disordered RuO2 layer on Ru(0001), with 3.8 OH per nm² (a model of ruthenium's native oxide) versus amorphous SiO2 with 4.1 OH per nm², initial uptake of tricarbonyl(trimethylenemethane)ruthenium with no inhibitor, precursor at 10 Pa; transition-state theory on r²SCAN+rVV10 (no better than guessing on published processes) (remark: this method missed its lab check on sticking probabilities; first steps on ideal surfaces, not a film's selectivity; one patch of a glass that a learned potential made; the reference surface relaxed to a lower form; the slab has a lower form; this approach missed its lab check on selectivity; uptake on oxidised Ru may be too low); log10 of the uptake rate on oxidised Ru over that on SiO2 (150 °C) 2.9